{"compound": "boron-doped bulk AlN in the graphite-like hexagonal phase (sheets held planar, 25% doping on a cation basis, dopants filling neighboring sheets one by one)", "system": "unstrained Al36B12N48 supercell", "method": "DFT (PBEsol)", "remark": "not checked against measurements", "cell length a [angstrom]": 3.286, "c [angstrom]": 4.041}
{"compound": "polar Pca2₁ phase of ZrO2 with 6.25 cat.% Ti", "system": "(001) layer biaxially strained by -3%, one Zr30Ti2O64 quasirandom cell, no configurational averaging", "method": "DFT (PBEsol)", "remark": "not checked against measurements", "cell length a [angstrom]": 5.091, "b lattice parameter [angstrom]": 4.879, "c [angstrom]": 5.160}
{"compound": "wurtzite Ga0.75Sc0.25N with Lu on 2.08% of the cation sites", "system": "stress-free, one quasi-random Ga35Sc12LuN48 cell", "method": "DFT (r2SCAN)", "remark": "not checked against measurements", "cell length a [angstrom]": 3.284, "c [angstrom]": 5.214}
{"compound": "wurtzite GaN with Sc on 50% of the cation sites, with the dopants confined to every second basal plane", "system": "stress-free, Ga24Sc24N48 cell", "method": "hybrid DFT (HSE06)", "cell length a [angstrom]": 3.364, "c [angstrom]": 5.244}
{"compound": "anatase TiO2 with 1 Zn for Ti and 2 interstitial H in 8 formula units", "system": "lowest arrangement found, stress-free, space group P1, the ideal anatase cell's axes a ≤ b", "method": "r²SCAN+rVV10", "remark": "not checked against measurements", "a-axis length [angstrom]": 3.767, "b-axis lattice constant [angstrom]": 3.768, "lattice constant c [angstrom]": 9.667, "cell volume per formula unit [Å3]": 34.30, "largest cell-angle deviation Δθ_max from 90° [°]": 0.4}
{"compound": "GaN:Mg (layered hexagonal, planarity enforced, Mg = 6.25% of cations, compensating V_N = 2.08% of N sites)", "system": "fully relaxed, single Ga45Mg3N47 SQS", "method": "DFT (r2SCAN)", "remark": "not checked against measurements", "cell length a [angstrom]": 3.336, "c [angstrom]": 4.657}
{"compound": "polar orthorhombic (Pca21) HfO2 with Ti on 3.12% of the cation sites", "system": "stress-free, one quasi-random Hf31TiO64 cell", "method": "DFT (PBEsol)", "remark": "not checked against measurements", "cell length a [angstrom]": 5.223, "b lattice parameter [angstrom]": 5.008, "c [angstrom]": 5.035}
{"compound": "Pca2₁ Hf0.5Zr0.5O2 with 3.12% Mg on cation sites, compensated by vacancies on 1.56% of O sites", "system": "(111) layer biaxially strained by +2%, one Zr16Hf15MgO63 quasirandom cell, no configurational averaging", "method": "DFT (PBEsol)", "remark": "not checked against measurements", "cell length a [angstrom]": 5.282, "b lattice parameter [angstrom]": 5.079, "c [angstrom]": 5.095}